Compound, Symmetry, System, Theory, Remark, Result
a single Sn adatom at an A step (with a square microfacet) of Ti(0001), -, -, transition-state theory on RPBE with PBEsol's prefactor, the same calculation in r2SCAN+rVV10 missed its lab check on barriers, "interlayer mass-transport rate per path, hopping mechanism, downward, at 25 °C 1.5e-05 s⁻¹; interlayer mass-transport rate per path, hopping mechanism, downward, at 100 °C 0.046 s⁻¹; interlayer mass-transport rate per path, hopping mechanism, downward, at 250 °C 450 s⁻¹; interlayer mass-transport rate per path, hopping mechanism, downward, at 400 °C 72000 s⁻¹"
CH4 adsorbed on Al-terminated γ-TiAl(110) precovered with 4.4 Al(CH3) per nm², -, 1.37 nm² of surface per periodic cell, rev-vdW-DF2, -, d_C–H of the adsorbed species 1.10 Å
amorphous phase of In-Ga-Zn-O with 1:1:4 cation stoichiometry, -, "O atom (bonded to 2 Ga and 2 Zn; 3.85 Å from the defect) at interstitial H (charge -1; as a hydroxyl; nearest metals Zn at 2.3 Å, Zn at 2.5 Å, Zn at 2.5 Å, Zn at 2.6 Å and Ga at 2.9 Å)", HSE06 on r²SCAN geometries, "such values missed their lab check; a learned potential made the glass; it may ionize in a larger cell; metals trap two of the electrons, and in HSE06 such forms are almost never as stable as charge +1; includes a lasting rearrangement of the glass; the sign means little, as η is near 1", ¹⁷O quadrupole coupling constant (C_Q) 2.33 MHz
HI* → H* + I* step on Si-terminated NbSi2(10-12) carrying a preadsorbed silicon density of 9.8 per nm², -, 1.53 nm² of surface per periodic cell, harmonic transition-state theory on rev-vdW-DF2, "this method missed its lab check on clean surfaces' barriers; no saddle, as the path falls straight to the products", "log10 of the reverse rate constant in s⁻¹ at 300 °C, per site at unit coverages -0.3; log10 of the reactive uptake coefficient per gas-surface collision at T = 300 °C -0.1"
cubic silicon carbide, "F-43m, cubic", "scandium on the silicon sublattice at the Si-core 90° Shockley partial dislocation, Burgers vector 1/6⟨112⟩, line along ⟨110⟩, glide plane (111), core structure: glide set, with the double-period reconstruction, one defect per 12.3 Å of line", HSE06 on r²SCAN geometries, not checked against measurements, "most stable charge state at the dislocation core with the Fermi level at mid-gap 1 e; equilibrium charge state q in the bulk for E_F = E_VBM + E_g/2 -1 e; ε(+1/0) − E_VBM,bulk at the core 1.48 eV; ε(0/-1) − E_VBM,bulk at the core 1.78 eV; (0/-1) transition level above the bulk valence band maximum for the defect in bulk material 0.57 eV"
the reaction 5 Mo(CO)6(g) + 3 SiH4(g) → Mo5Si3(s) + 30 CO(g) + 6 H2(g), -, -, RPBE//rev-vdW-DF2, "this method missed its lab check, putting depositions too far uphill", "ΔE_rxn (electronic) 19.65 eV; thermodynamic driving force as ΔG of reaction at 200 °C, each gas at 1 bar -0.67 eV; thermodynamic driving force as ΔG of reaction at 300 °C, each gas at 1 bar -4.53 eV; thermodynamic driving force as ΔG of reaction at 400 °C, each gas at 1 bar -8.34 eV"
cubic palladium, "Fm-3m, cubic", "He–vacancy complex, He atmosphere, P = 1 bar, vacancy fraction at its equilibrium value, no compounds assumed to form", r²SCAN+rVV10 on rescaled r²SCAN geometries, "not checked against measurements; run without spin, though r2SCAN would give the crystal moments", log₁₀ solubility of He (He/host atomic ratio) at 100 °C -38.6; log₁₀ solubility of He (He/host atomic ratio) at 400 °C -24.0; log₁₀ solubility of He (He/host atomic ratio) at 800 °C -17.2
InAs (space group F-43m) doped with 5.6×10²⁰ cm⁻³ N occupying 3.12% of the As sublattice, -, "periodic dopant array, charge state q = 0, cell fixed to the undoped r2SCAN+rVV10 lattice, no SOC", r²SCAN, not checked against measurements; the doped cell's gap is inverted; the doped cell is a semimetal, change in energy on doping of the lowest level arising from the conduction band edge splitting -0.304 eV; lowest-sublevel spectral weight of the split conduction band minimum (CBM) 84 %; energy shift on doping of the second-lowest component of the split conduction band minimum 0.886 eV; CB-edge spectral weight in the 2nd-lowest split level 11 %
the reaction CH3OH* → CH3* + OH* on Mo(110) precovered with 5.3 Cl per nm², -, 1.12 nm² cell, r²SCAN+rVV10//rev-vdW-DF2, "the same calculation in rev-vdW-DF2 missed its lab check on clean surfaces' barriers; a structure isn't fully relaxed; a lower path, on which other bonds change too, may exist", "activation barrier relative to the adsorbed reactant 1.23 eV; saddle-point energy with respect to the gaseous reactant 0.44 eV; ΔΔE_TS (covered − clean, each vs. gas phase) 0.26 eV"
"initially bare InP(110), after adsorbing 12.2 O per nm²", -, "reaction H2O(g) → O(surface) + H2(g), 1.47 nm² cell", r²SCAN+rVV10, "this method missed its lab check on metals; a rebuilt layer, which a real surface needn't reach", ΔE_r averaged over coverage from 0 to this value -0.65 eV
β-silicon nitride, -, "hafnium-magnesium pair (Hf_Si–Mg_Si), charge state 0", r²SCAN, -, Bader charge of one N atom 1.2 Å from the defect center -1.91 e; Bader charge of one N atom 2.1 Å from the defect center -1.54 e; Bader charge of one N atom 2.2 Å from the defect center -1.53 e; Bader charge of one N atom 2.4 Å from the defect center -2.28 e; Bader charge of one N atom 2.5 Å from the defect center -2.13 e; Bader charge of one Si atom 2.8 Å from the defect center 3.10 e
a-In-Ga-O (cation ratio In:Ga = 1:1), -, "O atom (bonded to 2 In and 1 Ga; to 3 In and 1 Ga without the defect; 2.91 Å from the defect) at an O vacancy holding one H (charge -1; as H on metal; the missing O was bonded to 2 In and 1 Ga; nearest metals Ga at 1.9 Å, In at 2.3 Å, In at 2.5 Å, In at 3.6 Å and Ga at 3.7 Å)", HSE06 on r²SCAN geometries, "such values missed their lab check; a learned potential made the glass; it may ionize in a larger cell; metals trap two of the electrons, and in HSE06 such forms are almost never as stable as charge +1", ¹⁷O quadrupole coupling constant (C_Q) 3.85 MHz
free-standing (101) slab of tetragonal (P42/nmc) Hf0.5Zr0.5O2 with 6 cation layers, -, "indexed on a 3.6 × 3.6 × 5.2 Å cell, Hf and Zr in alternate planes, with 2 H2O taken up on each face, doped with 1 Sr for Hf and 1 O vacancy per 45 Å² cell, dopants in the second cation layer at the face with the higher vacuum level before doping", one-shot HSE06 on r²SCAN+rVV10 orbitals and geometries, not checked against measurements; includes a lasting rearrangement of the host, "dopant solution energy (rocksalt SrO consumed, monoclinic HfO2 formed) -0.505 eV per Sr"
oxidation of SiH(NH2)2-H at its Si-H bond by HO2⁻ in aqueous solution (cluster model of H-rich nitride or polysilazane), -, "3 additional explicit water molecules, 1 M etchant, stepwise oxidation", DLPNO-CCSD(T)/CBS//B3LYP-D4 plus ωB97M-V/SMD solvation, "this method missed its lab check; the change with temperature is unreliable; probably overstates the barrier, as another protonated group would leave first", lg(k/s⁻¹) per bond from Eyring theory at 80 °C and c(etchant) = 1 mol/L 1.4
"acetic acid adsorbed on GaN(0001), with three Cl for every four top Ga atoms", -, "coverage 0.95 per nm², intact", ωB97M-V//r²SCAN+rVV10, not checked against measurements; the slab has an unscreened polarization field; a bond of the surface opens, "energy of adsorption, negative when adsorption is favorable -0.91 eV"
cubic boron arsenide, "F-43m, cubic", "under (110)[001] shear, all other stress components relaxed", PBEsol, -, true stress in shear at 21% strain 28.8 GPa; true stress in shear at 24.5% strain 31.1 GPa; true stress in shear at 28% strain 30.3 GPa